At the r2SCAN level, GaTiSb in P4/nmm shows a formation energy from the elements of -0.3 eV/atom.
According to r2SCAN, GaInCu₂S₄ in I4̄2m has a formation energy from the elements of -0.7 eV/atom.